Computed values

Task: estimate the r²SCAN + T-matrix and Boltzmann transport result for a Cu_Si center in 4H-carborundum [P6₃mc] (4H, Si(h) site, neutral charge state, 3 unpaired electrons, defect concentration 1×10²⁰ cm⁻³, directionally averaged) (remark: this method missed its lab check; leaves out scattering by the defect's spin or reorientation).
Answer: κ_lat at 300 K with the defects modeled as pure mass disorder 254 W/(m·K) and lattice thermal conductivity at 300 K with defect scattering from force-constant changes only 273 W/(m·K)

Q: What does HSE06 (partly with r²SCAN force constants) + T-matrix and Boltzmann transport give for a Taᵢ center in cubic boron monoarsenide [F-43m] (1×10²⁰ cm⁻³ of defects in the +1 charge state, neglecting phonon-carrier scattering) (remark: the same calculation in r2SCAN missed its lab check on dopants that give free carriers; from a small supercell, whose images affect the defect strongly)?
A: The LTC at 300 K with the defect modelled as massless and altering only the interatomic force constants is 78.5 W/(m·K).